TaN [P-6m2], (10-10) cleavage with B occupying interstitial sites on the fracture plane, WC-type structure, 2.95 B per nm² or 1 per 4 primitive surface cells, neutral cell, cleaved between planes 1.70 Å apart, N-terminated on one side and Ta-terminated on the other by r²SCAN+rVV10 on r²SCAN geometries (remark: not checked against measurements; r2SCAN probably overstates the clean faces' magnetism; the clean faces are a reconstruction, which may need heat to form) => change in relaxed work of separation per B atom (bulk-to-surface segregation energy, negative if embrittling) -3.05 eV, change in relaxed work of separation ΔW_sep/W_sep,0 relative to the pure crystal -29.2 %, relaxed work of separation W_sep (both surfaces combined) 3.49 J/m2